First-principles data

crystal & symmetry & system & theory & lowest ω$_{opt}$(Γ) (< 0 if imaginary) [cm^-1] \\
\hline
vacancy-ordered double perovskite PtK$_{2}$Br$_{6}$ & - & (001)-plane biaxial strain: +1.5% & LDA & -38.32 \\
AgNaO & F$\bar{4}$3m & - & PBEsol & 115.7 \\
ZrCu & Pm$\bar{3}$m & (111) in-plane biaxial strain of +3%, no out-of-plane cell relaxation & PET-OMat-S (machine-learned potential) & 127.9 \\
WBa$_{3}$O$_{6}$ & R$\bar{3}$ & - & PET-MAD-S 1.6+D3(BJ) (machine-learned potential) & 66.05 \\
Ru3Rh & Pm-3m & - & PET-OMat-S (machine-learned potential) & 115.3 \\
paraguanajuatite (Bi$_{2}$Se$_{3}$) & - & under an applied pressure of 1.5 GPa & PBE+D3(BJ) & 46.17 \\
rhombohedral Sb & R-3m & +6.75% shear strain between [0001] and [1-100] & PBEsol & 61.85 \\
Sr$_{2}$N & R$\bar{3}$m & +1.6% strain applied along the [0001] axis & PBEsol & 100.2 \\
TiBaO$_{3}$ & Amm2 & +3% strain applied along the [010] axis & PET-OMat-S (machine-learned potential) & 127.3 \\
Cd$_{3}$SeTe$_{2}$ & P3m1 & - & LDA & 26.61 \\
C & - & sheet, +1% uniaxial strain in its plane, at right angles to a shortest lattice vector & rSCAN & 897.8 \\
cubic SnSrO$_{3}$ & - & - & PET-OMat-S (machine-learned potential) & 56.05 \\